With ωB97X-D3(BJ), we obtain for gaseous Co(allyl)⁻ (quartet, anion of: (allyl)cobalt) (remark: a ground state's spin is unsure) a stockholder (Hirshfeld) charge on Co of -0.38 e, a net Hirshfeld charge on the allyl ligand of -0.62 e, a spin population (Hirshfeld) of the cobalt atom of 2.86 and a Hirshfeld spin population on the allyl ligand of 0.14.
Calculations on the etch step (*Si)GeCl3 + HCl(g) → *SiH + GeCl4(g) (HCl breaking the last Ge-Si back bond; once the site has reacted with 2 Cl2; Ge in place of the reacting Si atom) on Si(100)-(2×1):Cl with one Cl on each dimer atom (1.18 nm² cell) with r²SCAN+rVV10 (remark: not checked against measurements; includes the strain of a crowded layer) yield a pre-reaction adsorption energy, negative for a bound state of -0.23 eV, a net reaction energy including product desorption, relative to the separated reactants of -2.22 eV, an E(adsorbed products) − E(separated reactants) of -2.51 eV and a desorption energy (E_des) of the gas-phase product of 0.28 eV.
Calculations on interstitial N in α-Ti (P63/mmc) (in the lowest form on its migration path) with r2SCAN meta-GGA (remark: the same calculation in PBEsol missed its lab check) yield an algebraically smallest eigenvalue of Pij, the elastic dipole tensor (positive if the crystal expands) of 2.7 eV, an intermediate eigenvalue of the elastic dipole tensor (positive for lattice expansion) of 2.7 eV and a highest principal component of the elastic dipole tensor, P_max (positive for expansion of the host) of 4.4 eV.
Calculations on the reaction H(g) → H(surface) on initially unpassivated nickel (100) surface with hydrogen adsorbed to an areal density of 16.7 atoms/nm² (0.96 nm² cell) with r²SCAN+rVV10 (remark: this method missed its lab check) yield an integral reaction energy at this coverage, averaged from zero coverage of -2.94 eV.
Calculations on the reaction O(surface) + 1/2 S2(g) → S(surface) + 1/2 O2(g) on previously adsorbate-free (-111) face of monoclinic-phase HfO2 in which 10.7 oxygen atoms per nm² have been exchanged for sulfur (1.31 nm² cell) with rev-vdW-DF2//r²SCAN+rVV10 (remark: not checked against measurements; a rebuilt layer, which a real surface needn't reach) yield an integral reaction energy at this coverage, averaged from zero coverage of 2.18 eV.
With r²SCAN on r²SCAN+rVV10 geometries, we obtain for the reaction Si-CH3 + HCl → Si-Cl + CH4 of one molecule with one Si-CH3 bond in organosilicate glass (SiCOH) with one methyl group to three Si (modelled as Si30C10O55H30) (at one 1.84 Å bond picked for a low product, with the attacked Si bonded to 3 O and 1 C, and the leaving C to 3 H and 1 Si at angles of 111°, 111° and 111° to the bond) (remark: barely checked against measurements; the glass is a bond-switching model; probably about 0.2 eV too low, to judge by coupled cluster on molecules) a relative TS energy ΔETS (w.r.t. the gas-phase reactant and guest-free glass) of 2.04 eV and a ΔE‡ relative to the molecule's lowest minimum beside the bond of 2.27 eV.
Calculations on a free-standing (-111) slab of monoclinic (P21/c) HfO2 with 6 cation layers (bare, doped with 1 Mg for Hf and 1 O vacancy per 44 Å² cell, dopants in the outermost cation layer) with r²SCAN on r²SCAN+rVV10 geometries (remark: the same calculation in r2SCAN+rVV10 missed its lab check) yield a segregation energy from the film's middle (negative if favorable) of -1.773 eV per Mg.
Calculations on the reaction [C2H3O2]* + MoCl5 → Cl* + [C2H3O2]MoCl4* at a full inhibitor layer of acetic acid (bound by AcOH + OH* → C2H3O2* + H2O; 5.6 per nm²) on Cu2O(100) with 5.6 bridging OH per 100 Å² (model for the native oxide on copper) (1.43 nm² cell, gas at 10 Pa) with transition-state theory on optB88-vdW//r²SCAN+rVV10 (remark: not checked against measurements; from a constrained structure, not a true saddle; its electronic state is in doubt; the top may be a constrained point on the way into the layer; with estimated vibrations) yield an Ea(from adsorbed state, 400 °C) in the Arrhenius rate law of 0.70 eV, a decadic logarithm of the rate coefficient in s⁻¹ for reaction out of the adsorbed state at 400 °C of 7.3, a common logarithm of the rate coefficient for the reverse process (per second) at 400 °C of 8.8 and a log10 of the site-normalised forward rate (s⁻¹) at 400 °C, reverse step neglected of 1.2.
Calculations on a S dopant on an O site (S_{O}) in InGaZnO4 (P2/m, #10) (Ga and Zn ordered in rows, charge +3, spin 1/2, on the O site with 3 In and 1 Zn at a mean 2.12 Å, about C1 symmetry, nucleus: Ga with 5 O at 1.86 to 2.15 Å, 4.13 Å from the atom with the most spin) with DD-PBE0 on HSE06 geometries (remark: this charge is never the stable one; the isotropic part lacks core polarization) yield an A_iso(⁶⁹Ga) of -4.43 MHz and an axial hyperfine coupling constant b of ⁶⁹Ga (with A∥ = a + 2b) of -0.22 MHz.
Calculations on a Si atom (in SiH3; bonded to 3 H, and to N of the surface) of reacted SiH4 (split into SiH3 (on N) and H (on Al)) on bare AlN(10-10) (coverage 1.08 per nm²) with r²SCAN+rVV10 (remark: other products may be lower) yield a distance from Si to its nearest bonded H neighbour of 1.47 Å, a Si-H bond length (max) of 1.57 Å, an adsorbate–surface Si–N bond length of 1.72 Å and a height above the topmost non-hydrogen atom of the adsorbate-free surface of 1.7 Å.
Calculations on the reaction [C5H4N]* + HfI4 → I* + [C5H4N]HfI3* at a full inhibitor layer of pyridine (bound by pyridine → C5H4N* + ½ H2; 4.7 per nm²), less one molecule per cell, on clean W(110) surface (1.48 nm² cell) with r²SCAN+rVV10 (remark: not checked against measurements) yield an energy of the adsorbed products relative to the separated reactants of -1.92 eV.
With LAK on r²SCAN geometries, we obtain for an O atom (bonded to 2 In and 1 Ga at 1.84 to 2.17 Å) in amorphous In-Ga mixed oxide with a molar In-to-Ga ratio of 3:1 (defect-free, quenched sample 1) (remark: such values missed their lab check; a learned potential made the glass) an electric quadrupole coupling constant C_Q of the O-17 nucleus of 4.58 MHz.
Calculations on an O atom (bonded to 1 In, 1 Ga and 1 Zn at 1.83 to 2.11 Å) in non-crystalline In–Ga–Zn oxide with [In]:[Ga]:[Zn] = 1:1:2 (defect-free, quenched sample 5) with HSE06 on r²SCAN geometries (remark: such values missed their lab check; a learned potential made the glass) yield an electric quadrupole coupling constant C_Q of the O-17 nucleus of 4.66 MHz.
With ωB97M-V//ωB97X-D3(BJ), we obtain for the gas-phase dissociation Hf(O)H2⁺ (rearranged) → Hf(O)H + H⁺ (remark: not checked against measurements) a dissociation energy (T = 0 K) of 9.19 eV.
Calculations on the gas-phase reaction InMe(NH2)2 → InMe(NH2) + NH2 with a collision-limit estimate on ωB97M(2)//PBE0-D3(BJ) (remark: not checked against measurements) yield an upper limit of log10 k∞ (k∞ in s⁻¹) at 200 °C of -16.1, an upper limit of log10 k∞ (k∞ in s⁻¹) at 300 °C of -10.1 and an upper limit of log10 k∞ (k∞ in s⁻¹) at 400 °C of -5.8.
Calculations on the reaction O-H* + Hf(MeCp)2Me2 → O-Hf(MeCp)Me2* + MeCpH (Hf(MeCp)2Me2 = dimethylbis(methylcyclopentadienyl)hafnium) on amorphous TiO2 surface with an OH density of 4.1 nm⁻² (1.46 nm² cell) with optB88-vdW//r²SCAN+rVV10 (remark: r2SCAN+rVV10 missed its lab check on barriers; one patch of a glass that a learned potential made) yield an activation barrier relative to the adsorbed state of 1.07 eV and a ΔETS (vs. separated reactants) of -0.36 eV.